First-principles data

C10H6Cl2CuI4N2 in P-1; vdW-DF2 (remark: doubtful: it includes the strain energy of another functional's geometry); ΔEf: -0.13 eV per atom
K2CdSnI6 in R3; PBEsol; ΔEf: -1.08 eV per atom
ScB6As7 in R3; r2SCAN; ΔEf: -0.02 eV per atom
V2Pt6B in Fm-3m; WC (remark: doubtful: it includes the strain energy of another functional's geometry); ΔEf: -0.32 eV per atom
CdMgO2 in Pmmn; PBEsol; ΔEf: -1.89 eV per atom
Mo2Ba3O9 in R-3m; WC (remark: doubtful: it includes the strain energy of another functional's geometry); ΔEf: -2.61 eV per atom
Mg2AgAuS4 in Cmmm; MS1 (remark: doubtful: it includes the strain energy of another functional's geometry); ΔEf: -0.70 eV per atom
PdCoV6 in Pm-3; SevenNet-l3i5 (machine-learned potential); ΔEf: -0.17 eV per atom
CrTi3N4 in R-3m; PBEsol; ΔEf: -1.61 eV per atom
trichromium dicarbide in P4/mbm; TM (remark: doubtful: it includes the strain energy of another functional's geometry); ΔEf: 0.10 eV per atom [observed: Cr3C2 (orthorhombic, Pnma): formation enthalpy -21.01 kcal/mol]
VHf8 in I4/mmm; PET-OMat-S (machine-learned potential); ΔEf: 0.17 eV per atom
Y3Sc2In2N7 in I4/mmm; PBEsol; ΔEf: -1.31 eV per atom
CdAlZn6Ca8 in Cmmm; BEEF-vdW (remark: doubtful: it includes the strain energy of another functional's geometry); ΔEf: -0.26 eV per atom
Au3K2CsSb2 in R-3m; PBEsol; ΔEf: -0.44 eV per atom
Ti5Mo4Al in P4/mmm; PBEsol; ΔEf: -0.16 eV per atom
SnSiAs2 in I-42d; PBEsol; ΔEf: 0.09 eV per atom
Re5Ta4Ti in P4/mmm; PET-OMat-S (machine-learned potential); ΔEf: -0.44 eV per atom
CdSiF6 in R-3; WC; ΔEf: -2.81 eV per atom
SnGaPt2Mg4 in P-6m2; HSE06 (remark: doubtful: it includes the strain energy of another functional's geometry); ΔEf: -0.71 eV per atom
Ba2SrAg3In9 in Fmm2; MS-PBEl (remark: doubtful: it includes the strain energy of another functional's geometry); ΔEf: -0.42 eV per atom
HgMg2O3 in C2/m; optB88-vdW (remark: doubtful: it includes the strain energy of another functional's geometry); ΔEf: -2.15 eV per atom
C8H21NO4Se in P-1; rVV10; ΔEf: -0.35 eV per atom
CHP5O3 in Cc; rVV10; ΔEf: -0.62 eV per atom
AlGa2As2P in Imm2; r2SCAN; ΔEf: -0.54 eV per atom